Formula, System, Method, Remark, Initial-state Ga 1s core-level shift (CLS) from the mean Ga binding energy in the defect-free film [eV], Change in the atom's initial-state Ga 1s binding energy on introducing the defect [eV]
a-In-Ga-O (cation ratio In:Ga = 1:5), "Ga atom (bonded to 5 O; 3.40 Å from the defect) at an O vacancy holding one H (charge +1; as H on metal; the missing O was bonded to 3 Ga; nearest metals Ga at 1.9 Å, Ga at 2.2 Å, Ga at 2.5 Å, Ga at 3.4 Å and Ga at 3.4 Å)", DFT (r2SCAN), "not checked against measurements; a learned potential made the glass; includes a lasting rearrangement of the glass; without the cell's charged background, about 0.2 eV higher per unit of positive charge; with the core hole its sign may differ", 0.02, 0.09
"amorphous mixed oxide of indium, gallium and zinc in the atomic proportions 2:3:1", "Ga atom (with a share of the trapped electrons; neighbours O at 1.90, 1.93 and 1.95 Å; nearest metal In at 2.60 Å; 1.97 Å from the defect) at an O vacancy holding one H (charge -1; as H on metal; the missing O was bonded to 1 In, 2 Ga and 1 Zn; nearest metals In at 1.6 Å, Ga at 2.0 Å, Ga at 2.1 Å, Zn at 2.7 Å and Ga at 3.5 Å)", DFT (r2SCAN), "not checked against measurements; a learned potential made the glass; it may ionize in a larger cell; metals trap two of the electrons, and in HSE06 such forms are almost never as stable as charge +1; without the cell's charged background, about 0.2 eV higher per unit of positive charge; with the core hole its sign may differ", -0.34, -0.26
"amorphous mixed oxide of indium, gallium and zinc in the atomic proportions 1:4:1", "Ga atom (bonded to 4 O; 3.80 Å from the defect) at interstitial H (charge -1; as H on metal; nearest metals In at 1.7 Å, Ga at 2.6 Å, In at 2.7 Å, Ga at 2.8 Å and Zn at 2.8 Å)", DFT (r2SCAN), "not checked against measurements; a learned potential made the glass; usually not the lowest form at this charge; without the cell's charged background, about 0.2 eV higher per unit of positive charge; with the core hole its sign may differ", 0.12, -0.10
a-Ga-Zn-O (cation ratio Ga:Zn = 1:2), "Ga atom (bonded to 4 O; 3.77 Å from the defect) at an O vacancy (charge 0; the missing O was bonded to 1 Ga and 3 Zn; nearest metals Zn at 1.5 Å, Ga at 1.7 Å, Zn at 2.2 Å, Zn at 2.2 Å and Zn at 3.3 Å)", DFT (r2SCAN), not checked against measurements; a learned potential made the glass; with the core hole its sign may differ, 0.11, 0.17
amorphous Ga₂O₃, "Ga atom (bonded to 4 O; to 5 O without the defect; 2.20 Å from the defect) at an O vacancy holding two H (charge +2; as one H on metal and a hydroxyl; the missing O was bonded to 3 Ga; nearest metals Ga at 1.8 Å, Ga at 1.8 Å, Ga at 2.3 Å, Ga at 2.9 Å and Ga at 3.3 Å)", DFT (r2SCAN), "not checked against measurements; a learned potential made the glass; without the cell's charged background, about 0.2 eV higher per unit of positive charge; with the core hole its sign may differ", 0.19, 0.32
InGaZnO₄ quenched into the amorphous state at 3 K ps⁻¹, "Ga atom (with a share of the trapped electrons; neighbours O at 1.94, 1.98, 2.07 and 2.25 Å; nearest metal Zn at 2.53 Å; 1.91 Å from the defect) at an O vacancy holding one H (charge -1; as H on metal; the missing O was bonded to 1 In, 1 Ga and 2 Zn; nearest metals Zn at 1.3 Å, Ga at 1.9 Å, Zn at 1.9 Å, In at 2.6 Å and Ga at 3.2 Å)", DFT (r2SCAN), "not checked against measurements; a learned potential made the glass; it may ionize in a larger cell; metals trap two of the electrons, and in HSE06 such forms are almost never as stable as charge +1; without the cell's charged background, about 0.2 eV higher per unit of positive charge; with the core hole its sign may differ", 0.09, -0.14
amorphous Ga-Zn oxide (Ga:Zn = 5:1), "Ga atom (with a share of the trapped electrons; neighbours O at 1.87, 1.91 and 1.97 Å; nearest metal Ga at 2.40 Å; 1.56 Å from the defect) at an O vacancy holding one H (charge -1; as H on metal; the missing O was bonded to 3 Ga; nearest metals Ga at 1.6 Å, Ga at 1.7 Å, Ga at 2.1 Å, Ga at 3.2 Å and Ga at 3.6 Å)", DFT (r2SCAN), "not checked against measurements; a learned potential made the glass; metals trap two of the electrons; without the cell's charged background, about 0.2 eV higher per unit of positive charge; with the core hole its sign may differ", 0.13, 0.36
a-In-Ga-O (cation ratio In:Ga = 1:2), "Ga atom (bonded to 5 O; 3.41 Å from the defect) at an O vacancy holding one H (charge -1; as H on metal; the missing O was bonded to 3 Ga; nearest metals Ga at 1.6 Å, In at 2.2 Å, Ga at 2.3 Å, Ga at 2.9 Å and Ga at 3.4 Å)", DFT (r2SCAN), "not checked against measurements; a learned potential made the glass; metals trap two of the electrons, and in HSE06 such forms are almost never as stable as charge +1; without the cell's charged background, about 0.2 eV higher per unit of positive charge; with the core hole its sign may differ", 0.02, -0.05
a-Ga-Zn-O (cation ratio Ga:Zn = 1:1), "Ga atom (bonded to 4 O; 3.90 Å from the defect) at an O vacancy (charge +2; the missing O was bonded to 2 Ga and 1 Zn; nearest metals Zn at 1.6 Å, Ga at 2.2 Å, Ga at 2.6 Å, Zn at 3.2 Å and Ga at 3.3 Å)", DFT (r2SCAN), "not checked against measurements; a learned potential made the glass; includes a lasting rearrangement of the glass; without the cell's charged background, about 0.2 eV higher per unit of positive charge; with the core hole its sign may differ", 0.52, 0.32
amorphous In-Ga-Zn oxide (In:Ga:Zn = 1:2:1), "Ga atom (neighbours O at 1.88, 1.88, 1.95, 2.02 and 2.08 Å; nearest metal Ga at 2.78 Å; 3.63 Å from the defect) at an O vacancy (charge +2; the missing O was bonded to 1 In and 3 Ga; nearest metals In at 2.0 Å, Ga at 2.3 Å, Ga at 2.3 Å, Ga at 2.6 Å and Ga at 3.4 Å)", DFT (r2SCAN), "not checked against measurements; a learned potential made the glass; includes a lasting rearrangement of the glass; without the cell's charged background, about 0.2 eV higher per unit of positive charge; with the core hole its sign may differ", 0.53, 0.30
a-Ga-Zn-O (cation ratio Ga:Zn = 2:1), "Ga atom (bonded to 4 O; 3.41 Å from the defect) at an O vacancy holding two H (charge +2; as one H on metal and a hydroxyl; the missing O was bonded to 2 Ga and 2 Zn; nearest metals Ga at 1.9 Å, Zn at 1.9 Å, Ga at 2.4 Å, Zn at 2.5 Å and Zn at 3.3 Å)", DFT (r2SCAN), "not checked against measurements; a learned potential made the glass; without the cell's charged background, about 0.2 eV higher per unit of positive charge; with the core hole its sign may differ", -0.12, 0.11
"amorphous mixed oxide of indium, gallium and zinc in the atomic proportions 3:1:2", "Ga atom (with a share of the trapped electrons; neighbours O at 1.91, 1.91 and 1.93 Å; nearest metal Zn at 2.42 Å; 1.98 Å from the defect) at an O vacancy holding one H (charge -1; as H on metal; the missing O was bonded to 1 In, 1 Ga and 2 Zn; nearest metals Ga at 2.0 Å, Zn at 2.1 Å, Zn at 2.1 Å, In at 2.5 Å and Ga at 3.3 Å)", DFT (r2SCAN), "not checked against measurements; a learned potential made the glass; it may ionize in a larger cell; metals trap two of the electrons, and in HSE06 such forms are almost never as stable as charge +1; without the cell's charged background, about 0.2 eV higher per unit of positive charge; with the core hole its sign may differ", -0.02, -0.24